Computed values

Formula & Symmetry & System & Method & Calculated band gap [eV] \\
\hline
BaCa7Zn24O32 & P1 & no spin & B3LYP & 3.19 \\
olivine-type Mg₂SnSe₄ & - & - & r2SCANh & 2.51 \\